First-principles data

compound; symmetry; method; energy relative to the composition-weighted average of Ag2ZnSiSe4 and Ag2ZnSiS4 in their I-4 forms [meV/atom]
Ag2ZnSiSe3S; P1; hybrid DFT (HSE06); 3.512